PBE run on Sc2GaAl3N6 (space group Cm, no. 8) finished: energy of formation = -1.1 eV per atom
LDA run on AuScCl4 (space group C2/m, no. 12) (remark: doubtful: it includes the strain energy of another functional's geometry) finished: energy of formation = -1.7 eV per atom
PBEsol run on Ba3ZrTi2O9 (space group P4/mmm, no. 123) finished: energy of formation = -3.2 eV per atom
r²SCAN+rVV10 run on Mo2VReS8 (space group P-6m2, no. 187) (remark: doubtful: it includes the strain energy of another functional's geometry) finished: energy of formation = -0.9 eV per atom